DFT results

Calculations on a RuAl(001)/BaTiO3(001)/RuAl(001) capacitor (P4mm film, Ru-terminated electrodes) under short-circuit boundary conditions (film: 17 cation layers, termination: TiO2, electrodes: RuAl (CsCl prototype) strained to the film, model: abrupt single-domain, layer order: interface to interface in the direction of P) with r2SCAN+rVV10 (remark: not checked against measurements; the electrode is strained by up to 5.9%) yield a mean cation Bader charge in cation plane 7 of 2.30 e, a mean cation Bader charge in cation plane 8 of 1.56 e, a mean cation Bader charge in cation plane 9 of 2.30 e, a mean cation Bader charge in cation plane 10 of 1.56 e, a mean cation Bader charge in cation plane 11 of 2.30 e and a mean cation Bader charge in cation plane 12 of 1.56 e.

With r2SCAN+rVV10, we obtain for a shorted thin-film capacitor of wurtzite-structured AlN(0001) with O-terminated IrO2(101) as top and bottom electrodes (8 cation planes thick, rutile IrO2 strained to fit the film, single domain, polarized from bottom to top, with one N moved from the film's outermost layer into the electrode at the top interface, one per 50 Å², neutral cell, planes counted from the interface that the polarization points away from) (remark: not checked against measurements; an electrode reconstructed; the vacancy moved or changed its form; the defect is spread over several sites) a mean cation Bader charge in cation plane 7 of 2.39 e and a mean cation Bader charge in cation plane 8 of 2.38 e.

With r2SCAN+rVV10, we obtain for a shorted capacitor of tetragonal (P4mm) PbTiO3 (001) between Ir(001) electrodes (17 cation planes thick, ending in TiO2, fcc Ir strained to fit the film, abrupt single-domain model, planes counted from the interface that the polarization points away from) (remark: not checked against measurements) a mean cation Bader charge in cation plane 7 of 2.30 e, a mean cation Bader charge in cation plane 8 of 1.43 e, a mean cation Bader charge in cation plane 9 of 2.30 e, a mean cation Bader charge in cation plane 10 of 1.43 e, a mean cation Bader charge in cation plane 11 of 2.30 e and a mean cation Bader charge in cation plane 12 of 1.43 e.

Calculations on a shorted capacitor of tetragonal (P4mm) KNbO3 (001) between Ag(001) electrodes (17 cation planes thick, ending in NbO2, fcc Ag strained to fit the film, abrupt single-domain model, polarity named as it started, planes counted from the interface that the polarization points away from) with r2SCAN+rVV10 (remark: not checked against measurements; the film lost most of its polarization as it relaxed) yield a mean cation Bader charge in cation plane 7 of 2.82 e, a mean cation Bader charge in cation plane 8 of 0.83 e, a mean cation Bader charge in cation plane 9 of 2.80 e, a mean cation Bader charge in cation plane 10 of 0.83 e, a mean cation Bader charge in cation plane 11 of 2.80 e and a mean cation Bader charge in cation plane 12 of 0.83 e.

Calculations on tetragonal (P4mm) BaTiO3(001) sandwiched between SrO-terminated SrRuO3(001) electrodes under short-circuit conditions (17 cation planes thick, ending in TiO2, cubic perovskite SrRuO3 strained to fit the film, abrupt single-domain model, with Hf in place of all the outermost cations at its top interface, polarized away from the top interface, planes counted from the interface that the polarization points away from) with r2SCAN+rVV10 (remark: not checked against measurements) yield a mean cation Bader charge in cation plane 7 of 2.30 e, a mean cation Bader charge in cation plane 8 of 1.56 e, a mean cation Bader charge in cation plane 9 of 2.30 e, a mean cation Bader charge in cation plane 10 of 1.56 e, a mean cation Bader charge in cation plane 11 of 2.30 e and a mean cation Bader charge in cation plane 12 of 1.56 e.

With r2SCAN+rVV10, we obtain for a ferroelectric o-phase (Pca21) Hf0.5Zr0.5O2 (001) layer between two grounded Mo (110) contacts (8 cation planes thick, ordered alloy, bcc Mo strained to fit the film, abrupt single-domain model, polarization counted from cubic fluorite, with 1/2 F added for each outermost cation at its top interface, polarized toward the top interface, planes counted from the interface that the polarization points away from) (remark: not checked against measurements) a mean cation Bader charge in cation plane 7 of 2.67 e and a mean cation Bader charge in cation plane 8 of 2.41 e.

Calculations on a shorted capacitor of wurtzite ZnO (0001) between N-ended TaN(111) electrodes (8 cation planes thick, rock-salt TaN strained to fit the film, abrupt single-domain model, planes counted from the interface that the polarization points away from) with r2SCAN+rVV10 (remark: not checked against measurements; an electrode reconstructed) yield a mean cation Bader charge in cation plane 7 of 1.27 e and a mean cation Bader charge in cation plane 8 of 1.24 e.

With r2SCAN+rVV10, we obtain for a parallel-plate capacitor of wurtzite-type AlN(0001) with both Pt(111) plates grounded (film: 10 cation layers, single domain, electrodes: FCC Pt strained to film, interfaces: abrupt, layer numbering: ascending in the direction of P) (remark: not checked against measurements; an electrode reconstructed) a mean cation Bader charge in cation plane 7 of 2.40 e, a mean cation Bader charge in cation plane 8 of 2.40 e, a mean cation Bader charge in cation plane 9 of 2.40 e and a mean cation Bader charge in cation plane 10 of 2.35 e.